Simulation summary

Within r²SCAN, Hf3Mo2Pd in P4/mmm is found to have a V/N of 18.1 Å³ per atom.
RhScBr6 in C2 was studied in r2SCAN+D3(BJ), where its formation energy equals -1.46 eV per atom.